Calculated properties

According to r²SCAN, the (010) surface of Sr2ZnGeN (P21/m) (7.5 Å film) has a work function of 2.83 eV.

At the AM05 level, the (10-10) surface of rhombohedral BaBiO3 (R-3) (5.3 Å film) shows a work function of 4.49 eV.

According to GGA-PBEsol, the (100) surface of Fe7Co (I4/mmm) (4.0 Å film) has a work function of 4.92 eV.

At the GGA-PBEsol level, a (110)-oriented surface of ordered Hf0.8Zr0.2C (I4/mmm, No. 139) (4.6 Å film) shows a work function of 3.12 eV.

According to r²SCAN, a (101)-oriented slab of Ca4Sr3 (about 9 Å thick ({710} on the underlying cubic axes)) has a work function of 2.73 eV.

At the WC level, the (110) surface of Zr2ZnIn (Pmmm) (9.9 Å film) shows a work function of 3.86 eV.

According to LDA, a (0001) film of Rh (about 13 Å thick) has a work function of 5.50 eV.

According to PBEsol+D3(BJ), a (11-20)-oriented surface of L11-ordered AuCu (12.7 Å film) has a work function of 4.80 eV.

At the r2SCAN+SOC level, a (110)-oriented surface of Te4Ti5 (I4/m, No. 87) (14.3 Å film) shows a work function of 3.81 eV.

According to r2SCAN+rVV10, a (001)-oriented surface of Co4Ge6Zr (I-42m, No. 121) (8.5 Å film) has a work function of 5.10 eV.

According to TM, a free-standing 2D crystal of Ge2Te3 (R-3m, No. 166) (2 layers) has a work function of 4.85 eV.

At the r2SCAN+rVV10 level, a neutral Ni vacancy (next to 4 Se and 2 Te) in a sheet of Ni2TeSe3 (36-atom cell) shows a work function of 4.96 eV.